Computed values

Calculations on trigonal SrTc$_2$O$_8$ (P-3m1) with DFT (PBE) yield a theoretical band gap of 3.56 eV.